DFT results

According to GGA-PBEsol, HfCoGe$_{2}$ (P4/nmm) has a cell volume per atom of 15.3 Å³/atom.
According to GGA-PBEsol, B20 CoSi (P2$_{1}$3) has a cell volume per atom of 10.5 Å³/atom.